DFT results

BaIr2Al2 [No. 129] by HSE06 => theoretical band gap 0.00 eV
NaTl2Cd(PO4)3 [No. 15] by r2SCAN+rVV10 => theoretical band gap 2.19 eV